Computed values

Within vdW-DF-cx, a neutral Au vacancy defect in tetragonal SrAuZn₂Sn [I4mm] (25-atom supercell) is found to have an electronic DOS in a window of about ±0.4 eV centered on the Fermi energy of 0.388 states/eV per atom.
Within vdW-DF2, a Sb substitutional on Sn (next to 1 Ge and 3 Sn) in monoclinic SnGe₂ [Cm] (1 of 12 replaced) is found to have an electronic DOS in a window of about ±0.4 eV centered on the Fermi energy of 0.193 states/eV per atom.